According to LDA, yttrium- and scandium-doped Pca2_1 Hf0.5Zr0.5O2 with the two dopants on 3.12% and 3.12% of the cation sites respectively and 1.56% of the O sites vacant for charge compensation (unstressed, one Hf15Zr15YScO63 special quasi-random structure, single-domain, long axis labelled 1, positive 3 along the polarization relative to the fluorite parent phase) (remark: not checked against measurements) has a stiffness coefficient C11 of 397 GPa, a stiffness coefficient C22 of 394 GPa, a stiffness coefficient C33 of 385 GPa, a stiffness coefficient C23 of 137 GPa, a stiffness coefficient C13 of 133 GPa and a stiffness coefficient C12 of 166 GPa. According to HSE06, wurtzite Al0.67Sc0.33N with Ca on 2.08% of the cation sites and O on 2.08% of the anion sites (stress-free, Al31Sc16CaN47O SQS supercell, one configuration, monodomain) (remark: not checked against measurements) has a stiffness coefficient C11 of 306 GPa, a stiffness coefficient C12 of 148 GPa, a stiffness coefficient C13 of 134 GPa, a stiffness coefficient C33 of 194 GPa and a stiffness coefficient C44 of 103 GPa. According to r²SCAN+rVV10, Ge-substituted wurtzite AlN (cation-site fraction 12.5%) with compensating cation vacancies (cation-site fraction 4.17%) (stress-free, Al40Ge6N48 SQS supercell, one configuration, monodomain) (remark: not checked against measurements) has a stiffness coefficient C11 of 374 GPa, a stiffness coefficient C12 of 128 GPa, a stiffness coefficient C13 of 98 GPa, a stiffness coefficient C33 of 356 GPa and a stiffness coefficient C44 of 111 GPa. At the LDA level, Ti-substituted Pca2₁ HfO2, 6.25% of cation sites ((001) film with ε_xx = ε_yy = -3% in the film plane, one quasirandom Hf30Ti2O64 supercell, monodomain, index 1 for the long axis, index 3 for the polarization direction relative to fluorite) (remark: not checked against measurements) shows a stiffness coefficient C11 of 519 GPa, a stiffness coefficient C22 of 423 GPa, a stiffness coefficient C33 of 453 GPa, a stiffness coefficient C23 of 174 GPa, a stiffness coefficient C13 of 169 GPa and a stiffness coefficient C12 of 241 GPa. At the r2SCAN level, wurtzite AlN with Zn on 16.7% of the cation sites and V on 8.33% of the cation sites (stress-free, one quasi-random Al36Zn8V4N48 cell, single domain) (remark: not checked against measurements; the gap is narrow, which makes responses unsure) shows a stiffness coefficient C11 of 352 GPa, a stiffness coefficient C12 of 135 GPa, a stiffness coefficient C13 of 108 GPa, a stiffness coefficient C33 of 339 GPa and a stiffness coefficient C44 of 101 GPa. According to r²SCAN+rVV10, AlN in the wurtzite structure (stress-free, single domain) has a stiffness coefficient C11 of 408 GPa, a stiffness coefficient C12 of 140 GPa, a stiffness coefficient C13 of 107 GPa, a stiffness coefficient C33 of 384 GPa and a stiffness coefficient C44 of 123 GPa. According to r2SCAN, wurtzite AlN with 16.7% Mg and 16.7% Zr on the cation sublattice (stress-free, Al32Mg8Zr8N48 SQS supercell, one configuration, monodomain) (remark: not checked against measurements) has a stiffness coefficient C11 of 305 GPa, a stiffness coefficient C12 of 137 GPa, a stiffness coefficient C13 of 119 GPa, a stiffness coefficient C33 of 234 GPa and a stiffness coefficient C44 of 98 GPa. According to PBEsol, wurtzite Al0.75Sc0.25N with 4.17% Mg and 4.17% Si on the cation sublattice (stress-free, Al32Sc12Si2Mg2N48 SQS supercell, one configuration, monodomain) (remark: not checked against measurements) has a stiffness coefficient C11 of 306 GPa, a stiffness coefficient C12 of 144 GPa, a stiffness coefficient C13 of 126 GPa, a stiffness coefficient C33 of 220 GPa and a stiffness coefficient C44 of 97 GPa. At the HSE06 level, Si-substituted wurtzite AlN (cation-site fraction 6.25%) with compensating cation vacancies (cation-site fraction 2.08%) (stress-free, Al44Si3N48 SQS supercell, one configuration, monodomain) (remark: not checked against measurements) shows a stiffness coefficient C11 of 396 GPa, a stiffness coefficient C12 of 136 GPa, a stiffness coefficient C13 of 106 GPa, a stiffness coefficient C33 of 370 GPa and a stiffness coefficient C44 of 119 GPa. At the r2SCAN level, wurtzite AlN with 16.7% Lu on the cation sublattice ((0001) film, ε_xx = ε_yy = -1%, single SQS cell (Al40Lu8N48), single ferroelectric domain) (remark: not checked against measurements) shows a stiffness coefficient C11 of 346 GPa, a stiffness coefficient C12 of 149 GPa, a stiffness coefficient C13 of 123 GPa, a stiffness coefficient C33 of 313 GPa and a stiffness coefficient C44 of 98 GPa. According to r²SCAN+rVV10, aluminum- and cerium-doped Pca2_1 ZrO2 with the two dopants on 6.25% and 3.12% of the cation sites respectively and 1.56% of the O sites vacant for charge compensation (unstressed, one Zr29Al2CeO63 special quasi-random structure, single-domain, long axis labelled 1, positive 3 along the polarization relative to the fluorite parent phase) (remark: not checked against measurements) has a stiffness coefficient C11 of 330 GPa, a stiffness coefficient C22 of 376 GPa, a stiffness coefficient C33 of 365 GPa, a stiffness coefficient C23 of 128 GPa, a stiffness coefficient C13 of 108 GPa and a stiffness coefficient C12 of 135 GPa. At the PBEsol level, Ge-doped, O-deficient polar orthorhombic Pca2_1 ZrO2 with Ge on 6.25% of cation sites and uncompensated vacancies on 1.56% of O sites (unstressed, one Zr30Ge2O63 special quasi-random structure, single-domain, long axis labelled 1, positive 3 along the polarization relative to the fluorite parent phase) (remark: not checked against measurements) shows a stiffness coefficient C11 of 323 GPa, a stiffness coefficient C22 of 346 GPa, a stiffness coefficient C33 of 340 GPa, a stiffness coefficient C23 of 117 GPa, a stiffness coefficient C13 of 99 GPa and a stiffness coefficient C12 of 126 GPa. According to r²SCAN+rVV10, Ce-substituted Pca2₁ ZrO2, 6.25% of cation sites ((111) film with ε_xx = ε_yy = +1% in the film plane, one quasirandom Zr30Ce2O64 supercell, monodomain, index 1 for the long axis, index 3 for the polarization direction relative to fluorite) (remark: not checked against measurements) has a stiffness coefficient C11 of 331 GPa, a stiffness coefficient C22 of 373 GPa, a stiffness coefficient C33 of 365 GPa, a stiffness coefficient C23 of 122 GPa, a stiffness coefficient C13 of 97 GPa and a stiffness coefficient C12 of 127 GPa. According to r2SCAN, wurtzite Al0.67Sc0.33N with 16.7% La on the cation sublattice ((0001) film, ε_xx = ε_yy = 0%, single SQS cell (Al24Sc16La8N48), single ferroelectric domain) (remark: not checked against measurements) has a stiffness coefficient C11 of 209 GPa, a stiffness coefficient C12 of 123 GPa, a stiffness coefficient C13 of 114 GPa, a stiffness coefficient C33 of 200 GPa and a stiffness coefficient C44 of 71 GPa. According to r²SCAN+rVV10, polar orthorhombic (Pca21) ZrO2 with Y on 6.25% of the cation sites and compensating vacancies on 1.56% of the O sites ((111) film at +1% biaxial strain, one quasi-random Zr30Y2O63 cell, single domain, axis 1 the long one and 3 along the polarization as counted from fluorite) (remark: not checked against measurements) has a stiffness coefficient C11 of 328 GPa, a stiffness coefficient C22 of 368 GPa, a stiffness coefficient C33 of 366 GPa, a stiffness coefficient C23 of 120 GPa, a stiffness coefficient C13 of 98 GPa and a stiffness coefficient C12 of 127 GPa. At the HSE06 level, the polar Pca2₁ phase of HfO2 with 6.25 cat.% Dy and compensating vacancies on 1.56% of O sites (unstressed, one Hf30Dy2O63 special quasi-random structure, single-domain, long axis labelled 1, positive 3 along the polarization relative to the fluorite parent phase) (remark: not checked against measurements) shows a stiffness coefficient C11 of 357 GPa, a stiffness coefficient C22 of 401 GPa, a stiffness coefficient C33 of 398 GPa, a stiffness coefficient C23 of 129 GPa, a stiffness coefficient C13 of 105 GPa and a stiffness coefficient C12 of 139 GPa.